{"formula": "lithium orthothioborate", "sg": "Pnma", "xc": "r2SCAN meta-GGA", "average Li Bader charge [e]": 0.89, "average B Bader charge [e]": 1.75, "average S Bader charge [e]": -1.48}
{"formula": "intermetallic Ca2Cu", "sg": "C2/m", "xc": "r2SCAN meta-GGA", "average Ca Bader charge [e]": 0.99, "average Cu Bader charge [e]": -1.99}
{"formula": "intermetallic La2IrCu3Ga4", "sg": "P-4m2", "xc": "r2SCAN meta-GGA", "average La Bader charge [e]": 1.55, "average Ir Bader charge [e]": -1.27, "average Cu Bader charge [e]": -0.49, "average Ga Bader charge [e]": -0.09}
{"formula": "MgCo3P8O24", "sg": "C2", "xc": "r2SCAN+U", "average Mg Bader charge [e]": 1.80, "average Co Bader charge [e]": 1.53, "average P Bader charge [e]": 3.89, "average O Bader charge [e]": -1.56}
{"formula": "LiMnVF6", "sg": "P42nm", "xc": "r2SCAN+U", "average Li Bader charge [e]": 0.93, "average Mn Bader charge [e]": 1.67, "average V Bader charge [e]": 2.13, "average F Bader charge [e]": -0.79}
{"formula": "intermetallic VMnIrGa", "sg": "I-4m2", "xc": "r2SCAN meta-GGA", "average V Bader charge [e]": 1.04, "average Mn Bader charge [e]": 0.42, "average Ir Bader charge [e]": -1.55, "average Ga Bader charge [e]": 0.09}
{"formula": "Pd4AlSi (palladium aluminum silicide)", "sg": "Pnma", "xc": "r2SCAN meta-GGA", "average Pd Bader charge [e]": -0.72, "average Al Bader charge [e]": 1.89, "average Si Bader charge [e]": 0.98}
{"formula": "intermetallic Zr6Rh7Ga16", "sg": "Fm-3m", "xc": "r2SCAN meta-GGA", "average Zr Bader charge [e]": 1.40, "average Rh Bader charge [e]": -1.17, "average Ga Bader charge [e]": -0.01}
{"formula": "RbPu3O9 (rubidium plutonium oxide)", "sg": "P-1", "xc": "r2SCAN+U", "average Rb Bader charge [e]": 0.93, "average Pu Bader charge [e]": 2.70, "average O Bader charge [e]": -1.00}
{"formula": "Na2MgMnO4 (sodium magnesium manganese oxide)", "sg": "P2/m", "xc": "r2SCAN+U", "average Na Bader charge [e]": 0.86, "average Mg Bader charge [e]": 1.74, "average Mn Bader charge [e]": 1.97, "average O Bader charge [e]": -1.36}
{"formula": "LaPd7O12 (lanthanum palladium oxide)", "sg": "Im-3", "xc": "r2SCAN meta-GGA", "average La Bader charge [e]": 2.20, "average Pd Bader charge [e]": 1.26, "average O Bader charge [e]": -0.92}
{"formula": "intermetallic Y2In3Sn", "sg": "Pmm2", "xc": "r2SCAN meta-GGA", "average Y Bader charge [e]": 1.39, "average In Bader charge [e]": -0.63, "average Sn Bader charge [e]": -0.89}
{"formula": "C14H9F3N3", "sg": "P-1", "xc": "r2SCAN+rVV10", "average C Bader charge [e]": 0.29, "average H Bader charge [e]": 0.08, "average N Bader charge [e]": -0.93, "average F Bader charge [e]": -0.68}
{"formula": "Ba2IrPdGe", "sg": "P4/nmm", "xc": "r2SCAN meta-GGA", "average Ba Bader charge [e]": 1.17, "average Ir Bader charge [e]": -0.83, "average Pd Bader charge [e]": -1.38, "average Ge Bader charge [e]": -0.14}
{"formula": "Y2MnPt3Ge4 (yttrium manganese platinum germanide)", "sg": "P-4m2", "xc": "r2SCAN meta-GGA", "average Y Bader charge [e]": 1.80, "average Mn Bader charge [e]": 0.66, "average Pt Bader charge [e]": -1.38, "average Ge Bader charge [e]": -0.03}
{"formula": "K2Ca2Si2O7", "sg": "P-31m", "xc": "r2SCAN meta-GGA", "average K Bader charge [e]": 0.85, "average Ca Bader charge [e]": 1.60, "average Si Bader charge [e]": 3.30, "average O Bader charge [e]": -1.64}